First-principles data

r²SCAN+rVV10 run on C5H4N2O2 [P21/m, #11], at 1 GPa finished: theoretical band gap = 3.04 eV
PBEsol+D3 run on Al2SSe2 [P-3m1, #164] finished: theoretical band gap = 0.55 eV